DFT results

- TiTaGaC in P-3m1: WC (remark: doubtful: it includes the strain energy of another functional's geometry) E_f -0.71 eV atom⁻¹
- cadmium magnesium zinc sulfide (CdMg₂ZnS₄) in #156, P3m1 chemical order, 40% hetero-pairs: DFT-r2SCAN cell volume per atom 22.5 Å³/atom
- CuAgB₂Se₄ in #82: BEEF-vdW calculated band-gap energy 1.48 eV
- NbMoAl₆ intermetallic in #123: WC density of states within about 0.2 eV of the Fermi energy 0.499 states/eV per atom
- VMo2SiN2 in P4mm: DFT-r2SCAN cell volume per atom 11.3 Å³/atom
- La₂TaNbN₄O₂ in #6: DFT-PBEsol ΘD (elastic) 469.8 K
- Sc4AgNi2Li in R-3m: HISS cell volume per atom 17.6 Å³/atom
- TiNiPb in F-43m, on the lattice of TiPtPb: DFT-r2SCAN calculated direct gap Eg,dir 0.994 eV
- Pb₂Sn₂STe₃ in #99: PET-OMat-S (machine-learned potential) lowest optical-branch frequency at the BZ center (negative for an imaginary mode) -108.5 1/cm
- PdCo2PtSn2 in P3m1: PET-OMat-S (machine-learned potential) lowest optical-branch frequency at the BZ center (negative for an imaginary mode) 62.29 1/cm
- barium niobium phosphide (BaNbP₂) in #166: rev-vdW-DF2 (remark: doubtful: it includes the strain energy of another functional's geometry) E_f -0.84 eV atom⁻¹
- Co₂Pt₃Pd₂ intermetallic in #12, treated as non-magnetic: DFT-r2SCAN density of states within about 0.4 eV of the Fermi energy 1.861 states/eV per atom
- TiCoNi2Ge2 in P4mm: DFT-r2SCAN (remark: doubtful) cell volume per atom 13.3 Å³/atom
- U2Fe3Sn in P63/mmc: PBEsol+SOC (remark: doubtful) density of states within about 0.4 eV of the Fermi energy 1.801 states/eV per atom, maximum local spin moment 1.286 μ_B, largest orbital moment magnitude on any atom 0.526 μ_B
- rubidium hafnium sulfide (Rb₄HfS₄) in #121, under 1 GPa: DFT-r2SCAN cell volume per atom 39.3 Å³/atom
- Ge3Si in Pmma: DFT-PBEsol E_f 0.01 eV atom⁻¹
- tin rhenium fluoride (SnReF₆) in #148: DFT-r2SCAN (remark: doubtful: it includes the strain energy of another functional's geometry) E_f -2.32 eV atom⁻¹
- CoPd₃ intermetallic in #139: DFT-HSE06 density of states within about 0.2 eV of the Fermi energy 0.425 states/eV per atom, spin polarization near the Fermi level -46.89 %, maximum local spin moment 2.623 μ_B [lab value: CoPd3 (phase not stated): ordered moment = 1.92 μB (for Co, neutron diffraction)]
- barium indium antimonide (BaIn₄Sb₂) in #12, +2.25% shear deformation between [001] and [010]: DFT-PBEsol average nearest-neighbor distance ⟨dNN⟩ 2.977 Å, d_min(Ba–first shell) 3.548 Å, longest Ba–X distance (X = first-shell neighbor) 4.217 Å
- potassium silver gold arsenide (K₃Ag₂AuAs₂) in #12, (001) plane strained biaxially by +1.2%: DFT-r2SCAN cell volume per atom 28.0 Å³/atom
- C₆H₈N₈Se₈ in #12, under 3 GPa: r2SCAN+D3(BJ) cell volume per atom 12.4 Å³/atom
- alpha-WCl₆, under 6 GPa: DD-RSH-CAM calculated direct gap Eg,dir 2.502 eV
- ScPt5Sb in P4/mmm: PET-MAD-S 1.6 (machine-learned potential) Hill shear modulus 59.42 GPa, Hill-averaged Young's modulus 157.7 GPa, elastic stiffness coefficient c11 229.2 GPa, elastic stiffness coefficient c12 120.2 GPa, elastic stiffness coefficient c13 113.0 GPa, elastic stiffness coefficient c33 219.5 GPa
- calcium magnesium gold silicide (CaMgAu₂Si₂) in #164, using the CaMgPd₂Si₂ cell parameters: DFT-PBEsol calculated band-gap energy 0.00 eV